ordered Mg₀.₅Zn₀.₅O (Cm), point defect Cu_Zn (site 3 of 3), 16.7% Cu doping by r²SCAN → unit-cell edge length a 10.76 Å, b-axis lattice constant 3.274 Å, c-axis length 8.794 Å, mean distance between the dopant and its 4 nearest neighbours 1.974 Å, relative change in volume per atom -0.297 %
NiPS₃, isolated sheet by GGA-PBE (remark: not the ground state) → unit-cell edge length a 5.839 Å, mean nearest-neighbour distance 2.139 Å, thickness excluding van der Waals radii 3.054 Å, nearest-neighbor distance averaged over S atoms 2.062 Å